DFT results

Compound  System  Functional  Remark  Result
dimer-reconstructed Si(100)-(2×1) surface with each dimer atom capped by one Cl  etch step (*Ge)SiCl3 + Cl(g) → *Ge• + SiCl4(g) (Cl• breaking the last Si-Ge back bond, from the Si side; once the site has reacted with 2 Cl2; Ge in place of three of the site's Si neighbours), 1.18 nm² surface cell  transition-state theory on HSE06-D3(BJ)//r2SCAN+rVV10 with a ωB97M-V cluster correction  r2SCAN+rVV10 missed its lab check on barriers; a lower path may exist; includes the strain of a crowded layer; semilocal DFT tends to lower or remove radicals' barriers; without the halogen atom's spin-orbit coupling  common logarithm of the reaction frequency per free site in s⁻¹ at 25 °C, gas supplied at 1 Torr -5.9; common logarithm of the reaction frequency per free site in s⁻¹ at 250 °C, gas supplied at 1 Torr -1.3; common logarithm of the reaction frequency per free site in s⁻¹ at 600 °C, gas supplied at 1 Torr 1.2
a-SiO2 with 4.1 F atoms/nm²  etch step (*O)SiF3 + COF2(g) → *OCOF + SiF4(g) (COF2 breaking the last Si-O back bond; once the site has reacted with 1 HF), Si site with initial Si-F bond lengths of 1.56, 1.57 and 1.57 Å and Si-O of 1.61 Å, cleavage of the 1.61 Å bond, 1.45 nm² surface cell  transition-state theory on HSE06-D3(BJ)//r2SCAN+rVV10 with a ωB97M-V cluster correction  r2SCAN+rVV10 missed its lab check on barriers; one patch of a glass that a learned potential made; one site of one small amorphous model; the surface is metastable, as it has a lower form  decadic logarithm of the barrier-crossing frequency per vacant site in s⁻¹ from the gas at 1 Torr and 25 °C -21.2; decadic logarithm of the barrier-crossing frequency per vacant site in s⁻¹ from the gas at 1 Torr and 250 °C -12.1; decadic logarithm of the barrier-crossing frequency per vacant site in s⁻¹ from the gas at 1 Torr and 600 °C -7.0; log10 of the rate constant in s⁻¹ for reaction from the adsorbed state at 25 °C -13.6; log10 of the rate constant in s⁻¹ for reaction from the adsorbed state at 250 °C -3.4